compound & symmetry & case & method & remark & result \\
\hline
CuPt-ordered In$_{0.5}$Ga$_{0.5}$Sb & - & point defect Zn$_{In}$, under -1.5% of biaxial strain in the (0001) plane ({111} on the underlying cubic axes), 14.3% Zn & revTPSS & - & computed occupied-unoccupied gap 0.000 eV \\
intermetallic Ti$_{4}$Nb$_{3}$Al$_{9}$ & P4/mmm & neutral point defect Al$_{Ti}$ (site 3 of 3), 32-atom cell, from the pure elements & PBE & doubtful: it includes the strain energy of another functional's geometry & formation enthalpy 0.6 eV \\
ordered GaTe$_{0.5}$Se$_{0.5}$ & R3m & point defect Cl$_{Se}$, under -1% of biaxial strain in the (0001) plane (on the ordered crystal's own axes), 7.69% Cl & PBE+D3(BJ) & - & cell parameter a 3.899 Å; c-axis length 24.41 Å; average distance from the dopant site to its 3 nearest neighbors 2.603 Å; volume change per atom -0.302 % \\
Zr$_{2}$N (zirconium nitride) & P4$_{2}$/mnm & - & PBEsol & - & atomic volume 16 Å3/atom \\
alpha-SnSe & Pnma & Al substituting for Sn, 25% Al & rev-vdW-DF2 & - & cell parameter a 10.51 Å; b lattice parameter 3.959 Å; c-axis length 5.087 Å; average distance from the dopant site to its 3 nearest neighbors 2.560 Å; volume change per atom -3.260 % \\
ordered Cd$_{0.5}$Hg$_{0.5}$ZnPBr$_{0.5}$Cl$_{0.5}$ & Cm & - & PBEsol+D3(BJ)+SOC & doubtful: it includes the strain energy of another functional's geometry & formation enthalpy -0.3 eV atom⁻¹ \\
Co$_{2}$PtPdSi$_{2}$ (cobalt platinum palladium silicide) & P$\bar{4}$m2 & - & PBEsol & - & density of states within about 0.4 eV of the Fermi energy 0.499 states/eV per atom \\
Ca$_{4}$OP$_{2}$ & I4/mmm & - & r²SCAN & - & atomic volume 22 Å3/atom \\
Pb$_{2}$SeSnTe$_{2}$(10$\bar{1}$0) slab & P$\bar{3}$m1 & 7.8 Å film & PBE & - & computed minimum direct band gap 0.785 eV \\
ordered YGa$_{0.5}$Al$_{0.5}$N$_{2}$ & P2/m & point defect Ti$_{Ga}$, 1 in 4 & PBEsol & - & cell parameter a 5.442 Å; b lattice parameter 3.230 Å; c-axis length 5.554 Å; average distance from the dopant site to its 6 nearest neighbors 2.152 Å; volume change per atom -0.432 % \\
tetragonal LaC2 & I4/mmm & B substituting for C, 1 in 16 & PBEsol & - & density of states within about 0.4 eV of the Fermi energy 0.308 states/eV per atom \\
ordered KI$_{0.25}$Cl$_{0.75}$ & Pm$\bar{3}$m & - & PBEsol & - & static relative permittivity 7 \\